{"formula": "gas-phase ligand exchange between TiBr4 and Al(CH3)3 to form Ti(CH3)Br3 and Al(CH3)2Br", "xc": "ωB97X-D3(BJ)", "Ti-C distance (new bond in the first product) [Å]": 2.01, "Ti-C Mayer bond order (new bond in the first product)": 1.23, "Hirshfeld charge on the Ti in the first product [e]": 0.37, "Al-Br distance (new bond in the second product) [Å]": 2.27, "Al-Br Mayer bond order (new bond in the second product)": 1.12, "Hirshfeld charge on the Al in the second product [e]": 0.55}
{"formula": "the transition state of the gas-phase silylation Ti(CH3)Cl3 + Si2H6 → Ti(SiH3)Cl3 + SiH3CH3", "case": "singlet path", "xc": "ωB97X-D3(BJ)", "Ti-C distance (breaking bond) [Å]": 2.26, "Ti-C Mayer bond order (breaking bond)": 0.63, "Si-Si distance (breaking bond) [Å]": 2.46, "Si-Si Mayer bond order (breaking bond)": 0.58, "Ti-Si distance (forming bond) [Å]": 2.74, "Ti-Si Mayer bond order (forming bond)": 0.47}
{"formula": "cubic nickel monoaluminide", "sg": "No. 221", "case": "titanium–carbon pair, where titanium replaces aluminum and carbon is displaced from the center of a vacant nickel site,, structure type: CsCl, supercell size: 108 sites", "xc": "r²SCAN", "Ti-C distance (in the most stable configuration found) [Å]": 1.96}
{"formula": "gaseous [Ti(nPr)4]2", "xc": "PBE0-D3(BJ)", "Ti-C distance (centre to ligand) [Å]": 2.075, "intrinsic atomic orbital charge on the central Ti [e]": 1.39, "Bader charge on the central Ti [e]": 1.92, "distance between the two central atoms [Å]": 5.076}
{"formula": "first-order saddle point on the gas-phase ligand-exchange pathway from Ti(CH3)Cl3 + Si2H6 to TiHCl3 + CH3SiH2SiH3", "case": "on the singlet potential energy surface", "xc": "ωB97X-D3(BJ)", "Ti-C distance (breaking bond) [Å]": 2.24, "Ti-C Mayer bond order (breaking bond)": 0.69, "Si-H distance (breaking bond) [Å]": 1.60, "Si-H Mayer bond order (breaking bond)": 0.48, "Ti-H distance (forming bond) [Å]": 1.81, "Ti-H Mayer bond order (forming bond)": 0.41}
{"formula": "gaseous Ti(iBu)Cl3", "xc": "PBE0-D3(BJ)", "Ti-C distance (centre to ligand) [Å]": 2.009, "shortest Ti-Cl distance (centre to ligand) [Å]": 2.179, "longest Ti-Cl distance (centre to ligand) [Å]": 2.196, "intrinsic atomic orbital charge on the central Ti [e]": 1.23, "Bader charge on the central Ti [e]": 1.99}
{"formula": "gaseous TiEtCl3", "xc": "PBE0-D3(BJ)", "Ti-C distance (centre to ligand) [Å]": 2.022, "Ti-Cl distance (centre to ligand) [Å]": 2.183, "intrinsic atomic orbital charge on the central Ti [e]": 1.24, "Bader charge on the central Ti [e]": 1.99}
{"formula": "post-reaction complex for the gas-phase ligand metathesis Ti(CH3)Cl3 + AlH3 → TiHCl3 + AlH2(CH3)", "case": "S = 0", "xc": "ωB97X-D3(BJ)", "Ti-C distance (bond that the reaction breaks) [Å]": 4.05, "Ti-C Mayer bond order (bond that the reaction breaks)": 0.00, "Al-H distance (bond that the reaction breaks) [Å]": 3.37, "Al-H Mayer bond order (bond that the reaction breaks)": 0.00, "Ti-H distance (bond that the reaction forms) [Å]": 1.64, "Ti-H Mayer bond order (bond that the reaction forms)": 0.93}
{"formula": "gaseous TiEt2", "xc": "PBE0-D3(BJ)", "Ti-C distance (centre to ligand) [Å]": 2.089, "intrinsic atomic orbital charge on the central Ti [e]": 0.81, "Bader charge on the central Ti [e]": 1.18}
{"formula": "gaseous Ti(CF3)(OMe)3⁺", "case": "doublet, cation of: trimethoxo(trifluoromethyl)titanium", "xc": "ωB97X-D3(BJ)", "Ti-C distance (center to ligand) [Å]": 2.563, "Ti-O distance (center to ligand) [Å]": 1.732, "smallest C-Ti-O angle [degrees]": 98, "largest C-Ti-O angle [degrees]": 100, "O-Ti-O angle [degrees]": 118}
{"formula": "gaseous Ti(CF3)(OMe)3", "xc": "PBE0-D3(BJ)", "Ti-C distance (centre to ligand) [Å]": 2.158, "Ti-O distance (centre to ligand) [Å]": 1.764, "intrinsic atomic orbital charge on the central Ti [e]": 1.39, "Bader charge on the central Ti [e]": 2.22}
{"formula": "gaseous Ti(tBu)Cl3", "case": "name: (tert-butyl)trichlorotitanium", "xc": "ωB97X-D3(BJ)", "Ti-C distance (center to ligand) [Å]": 2.022, "Ti-Cl distance (center to ligand) [Å]": 2.189, "C-Ti-Cl angle [degrees]": 106, "Cl-Ti-Cl angle [degrees]": 113}
{"formula": "gaseous Ti(C6H6)2", "xc": "PBE0-D3(BJ)", "Ti-C distance (centre to ligand) [Å]": 2.229, "intrinsic atomic orbital charge on the central Ti [e]": 0.89, "Bader charge on the central Ti [e]": 1.49}
{"formula": "gaseous TiMeCl2⁺", "case": "singlet, cation of: dichloro(methyl)titanium", "xc": "ωB97X-D3(BJ)", "Ti-C distance [Å]": 1.969, "Ti-Cl distance (center to ligand) [Å]": 2.109, "C-Ti-Cl angle [degrees]": 105, "Cl-Ti-Cl angle [degrees]": 113}
{"formula": "gaseous TiEtCl⁺", "case": "doublet, cation of: chloro(ethyl)titanium", "xc": "ωB97X-D3(BJ)", "Ti-C distance (center to ligand) [Å]": 1.992, "Ti-Cl distance [Å]": 2.161, "C-Ti-Cl angle [degrees]": 119}
{"formula": "gaseous Ti(CH2SiMe3)Cl3⁺", "case": "doublet, cation of: trichloro(trimethylsilylmethyl)titanium", "xc": "ωB97X-D3(BJ)", "remark": "the ion is at best metastable", "Ti-C distance (center to ligand) [Å]": 2.141, "shortest Ti-Cl distance (center to ligand) [Å]": 2.127, "longest Ti-Cl distance (center to ligand) [Å]": 2.139, "smallest C-Ti-Cl angle [degrees]": 101, "largest C-Ti-Cl angle [degrees]": 109, "smallest Cl-Ti-Cl angle [degrees]": 112}
{"formula": "gaseous TiMeCl⁻", "case": "doublet, anion of: chloro(methyl)titanium", "xc": "ωB97X-D3(BJ)", "remark": "a ground state's spin is unsure", "Ti-C distance [Å]": 2.157, "Ti-Cl distance [Å]": 2.331, "C-Ti-Cl angle [degrees]": 153}
{"formula": "gaseous Ti(vinyl)(OMe)3", "case": "name: trimethoxo(vinyl)titanium", "xc": "ωB97X-D3(BJ)", "Ti-C distance (center to ligand) [Å]": 2.074, "Ti-O distance (center to ligand) [Å]": 1.783, "smallest C-Ti-O angle [degrees]": 106, "largest C-Ti-O angle [degrees]": 107, "smallest O-Ti-O angle [degrees]": 112, "largest O-Ti-O angle [degrees]": 113}